Simulation summary

CeP (space group Fm-3m); DFT-PBEsol; mass per unit volume 6.100 g/cc; average nearest-neighbour interatomic distance 2.856 Å; lattice constant a 5.711 Å; average distance from the P site to its 6 nearest neighbors 2.856 Å [observed: density = 5.56 g/cm³ (X-ray), a = 5.9 Å (rock-salt)]
Fe3Co2Pt (space group P4/mmm); DFT-PBEsol; mass per unit volume 11.30 g/cc; average nearest-neighbour interatomic distance 2.456 Å; lattice constant a 2.719 Å; c-axis lattice parameter 9.554 Å; average distance from the Pt site to its 14 nearest neighbors 2.774 Å
Sr2HfNbO6 (space group I4/m); DFT-PBEsol; mass per unit volume 6.837 g/cc; average nearest-neighbour interatomic distance 2.144 Å; lattice constant a 5.681 Å; c-axis lattice parameter 8.166 Å; average distance from the Nb site to its 6 nearest neighbors 2.017 Å
Ba2GeO4 (space group Pnma); DFT-PBEsol; mass per unit volume 5.884 g/cc; average nearest-neighbour interatomic distance 1.999 Å; lattice constant a 7.537 Å; unit-cell parameter b 5.882 Å; c-axis lattice parameter 10.47 Å; average distance from the Ge site to its 4 nearest neighbors 1.768 Å [observed: Ba2GeO4 (orthorhombic, Pnma): density = 5.71 g/cm³]
FeCo<sub>2</sub>Pd (space group P4/mmm, No. 123); DFT-PBEsol; mass per unit volume 9.854 g/cc; average nearest-neighbour interatomic distance 2.553 Å; lattice constant a 3.611 Å; c-axis lattice parameter 3.620 Å; average distance from the Pd site to its 12 nearest neighbors 2.556 Å
Ta8C3N5 (space group Pmm2), Pmm2 order with 42% unlike pairs; DFT-PBE; mass per unit volume 14.65 g/cc; average nearest-neighbour interatomic distance 2.194 Å; lattice constant a 3.129 Å; unit-cell parameter b 4.413 Å; c-axis lattice parameter 12.76 Å
CeCuBi (space group F-43m); DFT-PBE; mass per unit volume 8.879 g/cc; average nearest-neighbour interatomic distance 2.926 Å; lattice constant a 6.758 Å; average distance from the Cu site to its 8 nearest neighbors 2.926 Å
GeSn2SiO8 (space group Cmm2); DFT-PBEsol; mass per unit volume 6.240 g/cc; average nearest-neighbour interatomic distance 1.874 Å; lattice constant a 6.408 Å; unit-cell parameter b 6.423 Å; c-axis lattice parameter 6.027 Å; average distance from the Ge site to its 6 nearest neighbors 1.918 Å
Ru<sub>2</sub>AsS (space group Pmm2, No. 25); DFT (LDA); mass per unit volume 8.774 g/cc; average nearest-neighbour interatomic distance 2.373 Å; lattice constant a 2.855 Å; unit-cell parameter b 3.499 Å; c-axis lattice parameter 5.856 Å; average distance from the As site to its 6 nearest neighbors 2.606 Å
zinc-blende LiBr; DFT-PBEsol; mass per unit volume 2.897 g/cc; average nearest-neighbour interatomic distance 2.529 Å; lattice constant a 5.839 Å; average distance from the Li site to its 4 nearest neighbors 2.529 Å [observed: LiBr (rock salt, Fm-3m): density = 3.47 g/cm³ (295 K, X-ray density)]
ZrPtCo<sub>5</sub>Ge<sub>6</sub> (space group Cmm2, No. 35); DFT-PBEsol; mass per unit volume 9.745 g/cc; average nearest-neighbour interatomic distance 2.429 Å; lattice constant a 5.043 Å; unit-cell parameter b 8.849 Å; c-axis lattice parameter 7.765 Å; average distance from the Pt site to its 10 nearest neighbors 2.556 Å
AgAu<sub>4</sub>Sb (space group P-6m2, No. 187); DFT-PBEsol; mass per unit volume 15.22 g/cc; average nearest-neighbour interatomic distance 2.753 Å; lattice constant a 4.762 Å; c-axis lattice parameter 5.653 Å; average distance from the Sb site to its 11 nearest neighbors 2.958 Å
RbNb<sub>4</sub>O<sub>5</sub>F (space group P4/mmm, No. 123); DFT-r2SCAN; mass per unit volume 6.259 g/cc; average nearest-neighbour interatomic distance 2.178 Å; lattice constant a 4.168 Å; c-axis lattice parameter 8.491 Å; average distance from the Rb site to its 12 nearest neighbors 2.979 Å
YSc<sub>2</sub>In<sub>2</sub>N<sub>5</sub> (space group I4/mmm, No. 139); DFT-r2SCAN; mass per unit volume 6.277 g/cc; average nearest-neighbour interatomic distance 2.275 Å
CrAl<sub>2</sub> (space group P6/mmm, No. 191); DFT-PBEsol; mass per unit volume 4.351 g/cc; average nearest-neighbour interatomic distance 2.497 Å; lattice constant a 4.267 Å; c-axis lattice parameter 2.565 Å; average distance from the Al site to its 3 nearest neighbors 2.463 Å
Nb3W2Si3 (space group P63/mcm); DFT-PBEsol; mass per unit volume 9.941 g/cc; average nearest-neighbour interatomic distance 2.572 Å; lattice constant a 7.409 Å; c-axis lattice parameter 5.134 Å; average distance from the Nb site to its 15 nearest neighbors 2.986 Å
rock-salt TiC (space group Fm-3m, No. 225); DFT-r2SCAN; mass per unit volume 4.888 g/cc; average nearest-neighbour interatomic distance 2.167 Å; lattice constant a 4.333 Å; average distance from the Ti site to its 6 nearest neighbors 2.167 Å [observed: density = 4.94 g/cm³ (cubic, single crystal, 298 K), a = 4.328 Å (B1 (NaCl), MC_x)]
MnFe<sub>2</sub>Co<sub>3</sub>Ni<sub>6</sub> (space group Pmm2, No. 25); DFT-PBEsol; mass per unit volume 9.066 g/cc; average nearest-neighbour interatomic distance 2.451 Å; lattice constant a 3.478 Å; unit-cell parameter b 3.509 Å; c-axis lattice parameter 10.44 Å; average distance from the Co site to its 12 nearest neighbors 2.468 Å
Au<sub>4</sub>AgIn<sub>2</sub>Sn (space group Pmm2, No. 25); DFT-PBEsol; mass per unit volume 12.93 g/cc; average nearest-neighbour interatomic distance 2.791 Å; lattice constant a 3.446 Å; unit-cell parameter b 4.386 Å; c-axis lattice parameter 10.57 Å; average distance from the Ag site to its 7 nearest neighbors 2.880 Å
Mn<sub>2</sub>Fe<sub>3</sub>Pt<sub>3</sub> (space group Pmm2, No. 25); DFT-PBEsol (remark: doubtful); mass per unit volume 14.17 g/cc; average nearest-neighbour interatomic distance 2.520 Å; lattice constant a 2.635 Å; unit-cell parameter b 8.400 Å; c-axis lattice parameter 4.569 Å; average distance from the Pt site to its 12 nearest neighbors 2.635 Å
Cr3Si-type Ta<sub>3</sub>Si, uniaxial [110] strain of -1.5%; DFT-PBE; mass per unit volume 14.14 g/cc; average nearest-neighbour interatomic distance 2.626 Å; shortest Ta–neighbor distance in the first coordination shell 2.547 Å; maximum first-shell Ta–neighbour separation r<sub>max</sub> 3.160 Å; strain averaged over the two transverse directions 0.535 % [observed: unstrained Ta3Si (PTi3 type, P42/n): density = 14.11 g/cm³]
MgZrO<sub>3</sub> (space group Cmcm, No. 63); DFT-PBEsol; mass per unit volume 4.580 g/cc; average nearest-neighbour interatomic distance 2.062 Å; lattice constant a 7.841 Å; unit-cell parameter b 7.764 Å; c-axis lattice parameter 7.791 Å; average distance from the Mg site to the atoms in its nearest-neighbour shell 2.477 Å
TiIn<sub>2</sub> (space group I4/mmm, No. 139); DFT-PBEsol; mass per unit volume 7.457 g/cc; average nearest-neighbour interatomic distance 2.929 Å; lattice constant a 3.110 Å; c-axis lattice parameter 12.78 Å; average distance from the In site to its 12 nearest neighbors 3.128 Å
MgCdZn<sub>2</sub>S<sub>4</sub> (space group Pm, No. 6); DFT-PBE; mass per unit volume 3.691 g/cc; average nearest-neighbour interatomic distance 2.395 Å; lattice constant a 6.529 Å; unit-cell parameter b 3.972 Å; c-axis lattice parameter 6.866 Å; conventional unit cell angle β 90.03 degrees